Calculated properties

[r²SCAN+rVV10] clean AlSb(110) surface, neutral Si atom on Al's site, in-plane supercell area 1.61 nm² (remark: this method missed its lab check): segregation energy from the sixth atomic layer to the top atomic layer, negative if favourable = -0.75 eV, E_seg(6→2), negative = favourable = -0.36 eV, energy change on moving the atom from the sixth layer to the third layer = -0.34 eV, E_seg(6→4), negative = favourable = -0.18 eV
[rev-vdW-DF2//r²SCAN+rVV10] Cl-covered Si(110), neutral Pb atom on Si's site, 1.25 nm² cell (remark: r2SCAN+rVV10 missed its lab check; includes the strain of a crowded layer): segregation energy from the sixth atomic layer to the top atomic layer, negative if favourable = 0.20 eV, E_seg(6→2), negative = favourable = -0.14 eV, energy change on moving the atom from the sixth layer to the third layer = -0.08 eV, E_seg(6→4), negative = favourable = -0.06 eV
[r²SCAN+rVV10] clean InP(110), neutral Ga atom on In's site, 1.47 nm² cell (remark: this method missed its lab check): segregation energy from the sixth atomic layer to the top atomic layer, negative if favourable = 0.03 eV, E_seg(6→2), negative = favourable = -0.02 eV, energy change on moving the atom from the sixth layer to the third layer = -0.01 eV, E_seg(6→4), negative = favourable = -0.01 eV
[HSE06-D3(BJ)//r²SCAN+rVV10] clean AlAs(110), neutral Sb atom on As's site, 1.36 nm² cell (remark: r2SCAN+rVV10 missed its lab check): segregation energy from the sixth atomic layer to the top atomic layer, negative if favourable = -0.38 eV, E_seg(6→2), negative = favourable = -0.05 eV, energy change on moving the atom from the sixth layer to the third layer = -0.09 eV, E_seg(6→4), negative = favourable = -0.02 eV